Simulation summary

## normal Si-N bond in the near-interface region of the Si3N4/Si(001) stack, 1.7 Å into the amorphous Si3N4 from interface 2, total charge 0, reaction: among the atoms of Si-N + H2, a step that breaks H-H and forms Si-H and N-H
r²SCAN+rVV10 results
remark: one path at one site in one model; a more direct path may be much lower; not checked against measurements
energy of the transition state relative to the neutral site alone and H2 in the gas: 3.13 eV